Calculated properties

substitutional chlorine impurity (Cl_O) in amorphous In-Ga-Zn-O of composition In:Ga:Zn = 10:1:1, at an O site originally bonded to In at 2.08 Å, Zn at 2.09 Å, In at 2.11 Å, In at 2.52 Å, Fermi level at the conduction band minimum, against ½Cl2 and ½O2; r²SCAN (remark: a learned potential made the glass; not checked against measurements; one site in one model; may include the glass's own relaxation; in a larger cell the conduction band may take its electrons; includes a lasting rearrangement of the glass); formation energy at charge -1: 3.97 eV
one Ar atom on free-standing pristine monolayer InSe, at the maximum of the minimum-energy path through the sheet; r²SCAN+rVV10; ω_max of the guest (harmonic, fixed sheet): 299 cm^-1; wavenumber of the guest's 2nd highest vibration in the harmonic approximation (sheet immobilised): 297 cm^-1; magnitude of the imaginary frequency along the path for a fixed sheet: 101 cm^-1
gas-phase dissociation GaF3(SMe2)⁺ (in loosely held pieces) → GaF3 + Me2S⁺; ωB97M-V//ωB97X-D3(BJ) (remark: not checked against measurements); dissociation energy at 0 K: 0.33 eV
bixbyite In2O3 [Ia-3], Ge_In–N_O pair, charge +3, spin 1/2, on the In site with 6 O at a mean 2.19 Å, about C1 symmetry, nucleus: In with 6 O at 2.11 to 2.33 Å, 3.19 Å from the atom with the most spin; HSE (remark: the isotropic part lacks core polarization); principal ¹¹⁵In hyperfine coupling constant of smallest magnitude: 28.9 MHz; principal ¹¹⁵In hyperfine coupling constant of intermediate magnitude: 29.3 MHz; largest-magnitude principal component of the indium-115 hyperfine interaction: 46.2 MHz
the reaction Ti(C2H4)I3* → TiI3* + C2H4* on Al-terminated γ-TiAl(110); RPBE//rev-vdW-DF2 (remark: may include the slab's own magnetism; the top lies below the separated reactants or products); energy barrier for the surface reaction from the adsorbed initial state: 0.37 eV
the gas-phase reaction cyclo[C(O)CH2CHCHCHCHCHCH] → cyclo[C(O)CHCHCHCHCHCHCH] + H; PBE0-D3(BJ) (remark: a species has a lower, rearranged form); reaction enthalpy at 298 K: 343.7 kJ mol⁻¹; reaction entropy at 298 K and 1 bar: 116 J/(mol K)
the reaction SiCl2OC(CH3)(CHC(CH3)(O))* → SiClOC(CH3)(CHC(CH3)(O))* + Cl* on Si-terminated PtSi(011) (axes b < a < c); rev-vdW-DF2 (remark: this method missed its lab check; the barrier may be far too high, as the path may not begin at the reactant's lowest pose); energy barrier for the surface reaction from the adsorbed initial state: 0.40 eV
product-side complex on the gas-phase ligand-exchange pathway from AlH(CH3)2 + SiH2Cl2 to AlH2(CH3) + SiHCl2CH3, spin multiplicity 1; ωB97X-D3(BJ); d(Al–C) for the bond broken by the reaction: 3.72 Å; Mayer bond index of the Al-C bond that the reaction cleaves: 0.00; d(Si–H) for the bond broken by the reaction: 2.86 Å; Mayer bond index of the Si-H bond that the reaction cleaves: 0.05; distance between the Al and H atoms that become bonded in the reaction: 1.60 Å; Mayer bond index of the Al-H bond that the reaction creates: 0.89
gas-phase dissociative electron attachment e⁻ + InMe(iPr) → InMe + iPr⁻; r²SCAN-D4//ωB97X-D3(BJ) (remark: not checked against measurements); minimum energy thermochemically required for the reaction at 0 K: 1.09 eV
bare C54-TiSi2(001), reaction [C6H6N]* + Hf(NMe2)4 → NMe2* + [C6H6N]Hf(NMe2)3 (Hf(NMe2)4 = tetrakis(dimethylamido)hafnium) at a full inhibitor layer of aniline (bound by aniline → C6H6N* + H*; 4.5 per nm²), 1.57 nm² cell; r²SCAN+rVV10 (remark: not checked against measurements; a surface atom is drawn up, over an unknown barrier; an inhibitor lifts off the surface, over an unknown barrier; from a constrained structure, not a true saddle; the slab has a lower form); TS energy relative to separated reactants: 3.72 eV; energy barrier with respect to the adsorbed state: 4.37 eV
adatom of H on free-standing monolayer WS2 (2H) under 4% biaxial tension; HSE (remark: depends on the cell's size; the same atoms are lower as another defect; not checked against measurements); binding energy of the free neutral atom to the sheet (positive if bound): 0.62 eV
α-Al2O3 [R-3c], F_O–Ge_Al pair, in the q = 0 charge state; r²SCAN (remark: such values missed their lab check); ΔEB(O 1s) w.r.t. perfect bulk (initial-state approx., 1 atom, 2.4 Å from defect center): -0.50 eV; ΔEB(O 1s) w.r.t. perfect bulk (initial-state approx., 1 atom, 2.5 Å from defect center): -0.51 eV; initial-state O 1s core-level binding energy shift relative to pristine bulk for an atom 2.6 Å from the defect center (3rd highest value among 3 inequivalent site types at that distance): -0.18 eV; O 1s BE shift vs. defect-free bulk in the initial-state approximation (single atom 2.6 Å from the defect centre, 2nd highest in value of 3 environments at this distance): -0.12 eV; O 1s binding energy shift from the defect-free crystal in the initial-state approximation, for one atom 2.6 Å from the defect centre (highest value of 3 site types at this distance): 0.33 eV; ΔEB(O 1s) w.r.t. perfect bulk (initial-state approx., 1 atom, 2.8 Å from defect center): 0.20 eV
gaseous Cu(acac)(NH3), name: (acetylacetonato)(ammine)copper; binary-encounter-Bethe (BEB) theory on Hartree-Fock orbitals with an ωB97M-V threshold (remark: not checked against measurements; its ionization threshold is unsure; Hartree-Fock's electronic state may differ from DFT's); 8 eV total electron ionisation (EI) cross-section: 0.253 Å²; 10 eV total electron ionisation (EI) cross-section: 0.825 Å²; 12 eV total electron ionisation (EI) cross-section: 1.44 Å²; 15 eV total electron ionisation (EI) cross-section: 2.78 Å²; 20 eV total electron ionisation (EI) cross-section: 6.33 Å²; 30 eV total electron ionisation (EI) cross-section: 12.3 Å²
SiF3CH3/Ru(0001) adsorption system; rev-vdW-DF2 (remark: this method missed its lab check on binding energies); harmonic Gibbs free energy of adsorption at 10 Pa and 200 °C: 0.82 eV; harmonic Gibbs free energy of adsorption at 10 Pa and 300 °C: 1.04 eV; harmonic Gibbs free energy of adsorption at 10 Pa and 400 °C: 1.26 eV
OH-terminated a-SiO2, 4.1 OH/nm², etch step (*O)2SiF(OH) + HF(g) + NH3(g) → (*O)SiF2(OH) + *OH + NH3(g) (HF breaking the Si-O back bond, with NH3 as the proton's relay), 1.45 nm² cell, Si site starting with one 1.59 Å bond to F and 1.59, 1.61 and 1.63 Å bonds to O; RPBE//r²SCAN+rVV10 (remark: not checked against measurements; a better way to the gas may need less; one patch of a glass that a learned potential made; one site of one small amorphous model; the reference surface relaxed to a lower form; the surface is metastable, as it has a lower form); desorption energy of the gaseous reaction product: 0.36 eV
AlMe3 adsorbed on bare Nb(110), molecular adsorption, coverage 0.81 nm⁻²; vdW-DF2 (remark: at best metastable, as a reacted form is lower in r2SCAN+rVV10); shortest bond length between an Al atom of the adsorbate and an Nb atom of the surface: 2.94 Å
nitrogen incorporated in place of oxygen in an orthorhombic Hf0.5Zr0.5O2 thin-film stack contacted on both sides by TiN(111), interface 1, 1.1 Å from the electrode's outermost plane, site bonded to 3 Ti and 1 Zr, 6.3×10¹³ /cm²; r²SCAN (remark: one site in one model; not checked against measurements); E_f at the electrode's EF (N2 and O2 molecule references): 2.36 eV
clean CoSi2(111) surface with Si–Co–Si trilayer termination, C atom (bonded to 2 H, N and C; one of 4 alike) of intact adsorbed SiH2(NEt2)2, adsorbed at an areal density of 0.91/nm²; r²SCAN on r²SCAN+rVV10 geometries (remark: partly dissociated, with a bond stretched by over 18%; at best metastable, as a reacted form is lower); Bader atomic charge q(C) in the electronic ground state: 0.34 e; Bader charge on C in the core-hole state, including the charge of the hole: -0.77 e; adsorbate Bader electron gain in the core-hole state (overstates charge transfer): 0.47; highest minus lowest initial-state C 1s core-level shift (CLS) among like atoms: 0.07 eV
gaseous Al(CH2SiMe3)Cl2, name: dichloro(trimethylsilylmethyl)aluminium; ωB97M-V//ωB97X-D3(BJ); C 2p contribution to the hole orbital after ionisation without geometry relaxation: 69 %; Cl 3p contribution to the hole orbital after ionisation without geometry relaxation: 12 %; Si 3p contribution to the hole orbital after ionisation without geometry relaxation: 7 %; hole-orbital RMS radius (vertical ionisation): 2.2 Å
InP(100)-(2×2), ending in P dimers with one H each, etch step *In + *PH + HF(g) + NH3(g) → *In-F + *PH-H + NH3(g) (HF splitting its H-F bond over In and PH, with NH3 as the proton's relay), cell area 1.39 nm²; ωB97M-V//r²SCAN+rVV10 (remark: not checked against measurements); reaction barrier with respect to the adsorbed reactant: 0.96 eV; TS energy relative to separated reactants: -0.16 eV; backward barrier from the adsorbed product state: 0.71 eV
Sb on W's site in free-standing monolayer 2H-WSe2; HSE (remark: such sites, shapes and spins missed their lab check); nearest-neighbour Sb–Se distance in charge state +1: 2.67 Å; Bader charge on Sb (q = +1): 1.19 e; M_tot (spin only, q = 0): 1 μB; nearest-neighbour Sb–Se distance in charge state 0: 2.64 Å; Bader charge on Sb (q = 0): 1.14 e; M_tot (spin only, q = -1): 0.0 μB
adsorbed HCHO on bare Co(0001), molecular adsorption, coverage 1.19 nm⁻²; rev-vdW-DF2; shortest bond length between an C atom of the adsorbate and an Co atom of the surface: 1.97 Å
gaseous Rh(SiH3)(CO), name: carbonyl(silyl)rhodium; ωB97X-D3(BJ); distance between Rh and Si: 2.242 Å; distance between Rh and C: 1.775 Å; C-Rh-Si bond angle: 84 °
pair of neutral O and Lu atoms in vacuum, lowest state identified, negative values mean the lutetium end is negative; scalar-relativistic r²SCAN; dipole at 0.5 Å internuclear separation: -0.84 D; dipole at 0.6 Å internuclear separation: -0.37 D; dipole at 0.7 Å internuclear separation: 0.56 D; dipole at 0.8 Å internuclear separation: 0.93 D; dipole at 0.9 Å internuclear separation: -3.82 D; dipole at 1 Å internuclear separation: -2.88 D
an antiparallel bilayer of HfS2 in AbC AcB stacking, under a vertical pressure of 2 GPa, sites lettered from the bottom, anions in capitals; rev-vdW-DF2 with spin-orbit coupling (remark: not checked against measurements); difference in mean electrostatic potential at the atomic sites (upper layer minus lower): 37.8 mV
Ti(OiPr)4 adsorbed on 4H-SiC(0001), with one H on each top Si atom, molecular adsorption, coverage 0.64 nm⁻²; r²SCAN+rVV10; shortest nonbonded distance from Ti of the adsorbed species to H of the substrate surface: 3.38 Å; largest Ti-O bond length change, adsorbed minus free molecule: -0.010 Å
TiCl4 on unpassivated GaP(110), molecular adsorption, coverage 0.80 nm⁻²; r²SCAN+rVV10; shortest bond length between an Cl atom of the adsorbate and an Ga atom of the surface: 2.44 Å; shortest bond length between an Ti atom of the adsorbate and an P atom of the surface: 2.42 Å; largest Ti-Cl bond length change, adsorbed minus free molecule: 0.240 Å
gas-phase bond fission of RuOI2 yielding RuOI + I; CCSD(T)//ωB97X-D3(BJ) (remark: not checked against measurements; some of this molecule's thresholds have a large triples correction; a ground state's spin is unsure); 0 K bond dissociation energy: 2.60 eV
gas-phase bond fission of BCl2(NH2) yielding BCl(NH2) + Cl; B2GP-PLYP-D3(BJ)//ωB97X-D3(BJ) (remark: not checked against measurements); 0 K bond dissociation energy: 5.10 eV
substrate-free ZrO2 film with a thickness of 8 cation layers, cut parallel to the (101) plane of the polar Pca21 crystal, c as the polar axis, O exchanged for F on the negative surface and F⁻ adsorbed on the positive surface, 1 of each per 1×2 cell of area 74 Å²; r²SCAN+rVV10 (remark: not checked against measurements); cation interlayer relaxation Δd_1,2 vs. bulk (counted from the P+ surface): -25.4 %; cation interlayer relaxation Δd_2,3 vs. bulk (counted from the P+ surface): 16.3 %; cation interlayer relaxation Δd_3,4 vs. bulk (counted from the P+ surface): -7.2 %; cation interlayer relaxation Δd_4,5 vs. bulk (counted from the P+ surface): 2.3 %; cation interlayer relaxation Δd_5,6 vs. bulk (counted from the P+ surface): -0.4 %; cation interlayer relaxation Δd_6,7 vs. bulk (counted from the P+ surface): 6.1 %
amorphous In-Ga oxide (In:Ga = 1:1), O atom (bonded to 3 In and 1 Ga at 1.97 to 2.26 Å), defect-free, quenched sample 4; r²SCAN with semicore states (remark: such values missed their lab check; a learned potential made the glass); nuclear quadrupole coupling constant C_Q of ¹⁷O: 2.35 MHz
TiF3(a) → TiF2(a) + F(a) on TiN(100)-N/Ti; RPBE//rev-vdW-DF2; energy barrier for the surface reaction from the adsorbed initial state: 1.42 eV